{"formula": "Y2Cr3FeCo2C2", "sg": "Fmmm", "xc": "r²SCAN", "remark": "not the ground state; doubtful", "volume [Å³ per atom]": 13.2}
{"formula": "Nb2RhCo2", "sg": "P4/mbm", "case": "Ni_Rh center, on 1 of 6 sublattice sites", "xc": "rev-vdW-DF2", "N(E) within ~0.4 eV of E_F [states/eV per atom]": 0.856}
{"formula": "SrMgPd2Ga", "sg": "I-4m2", "case": "(100) surface, 8.4 Å film", "xc": "r²SCAN", "WF [eV]": 3.55}
{"formula": "MgZn3SeTe3", "sg": "Pmm2", "xc": "r²SCAN", "volume [Å³ per atom]": 28.0}
{"formula": "BaPb3", "sg": "R-3m", "xc": "MACE-MPA-0 (machine-learned potential)", "volume [Å³ per atom]": 35.0}
{"formula": "Sc5Ag4Al (110)", "sg": "P4/mmm", "case": "d_slab = 7.2 Å", "xc": "HSE", "remark": "doubtful: it includes the strain energy of another functional's geometry", "γ_surf [J m⁻²]": 1.30}
{"formula": "Ba6Pt2PdAu", "sg": "R3", "case": "neutral Pd_i center, periodic cell with 30 atoms", "xc": "mBEEF", "N(E) within ~0.4 eV of E_F [states/eV per atom]": 0.569}
{"formula": "γ-titanium monoaluminide", "sg": "P4/mmm", "case": "Y_Ti center, on 1 of 16 sublattice sites", "xc": "DFT-LDA", "N(E) within ~0.4 eV of E_F [states/eV per atom]": 0.910}
{"formula": "ordered Cd0.5Zn0.5I2", "sg": "P-4m2", "case": "Te_I center (next to 2 Cd), on 1 of 16 sublattice sites", "xc": "HSE06+D3(BJ)", "theoretical maximum bandgap in the neighbourhood of the Fermi energy [eV]": 1.442, "theoretical E_LUMO − E_HOMO [eV]": 1.133, "net magnetic moment of the simulation cell (spin only) [Bohr magnetons]": 1, "maximum local spin moment [Bohr magnetons]": 0.606}
{"formula": "CaMg4Au2", "sg": "P4_2/mnm", "xc": "revTPSS", "N(E) within ~0.4 eV of E_F [states/eV per atom]": 0.408}
{"formula": "CaRuCuSi2", "case": "(100) slab, t ≈ 8 Å, outermost Ca atoms replaced with Mg", "xc": "MGGAC", "WF [eV]": 4.56}
{"formula": "Ta2CrFe", "sg": "Fm-3m", "case": "neutral V_Cr center, periodic cell with 32 atoms", "xc": "GGA-PBEsol", "avg. 1NN radial relaxation around the defect (+ outward, − inward) [Å]": -0.048, "maximum displacement of a host atom from its unrelaxed position [Å]": 0.048}
{"formula": "Y2Ta2C3", "sg": "P-1", "xc": "r²SCAN", "N(E) within ~0.4 eV of E_F [states/eV per atom]": 0.386}
{"formula": "TaW2Mo (110)", "sg": "F-43m", "case": "d_slab = 9.0 Å", "xc": "GGA-PBEsol", "remark": "doubtful", "N(E) within ~0.2 eV of E_F [states/eV per atom]": 0.669}
{"formula": "Y4PdZn2Al (10-10)", "sg": "R-3m", "case": "d_slab = 7.2 Å", "xc": "HSE", "theoretical electronic band gap [eV]": 0.00}
{"formula": "Mg2SnGeN4", "sg": "Pmn2_1", "case": "In_Sn center, on 1 of 4 sublattice sites", "xc": "HSE", "substitution energy [eV]": 2.03}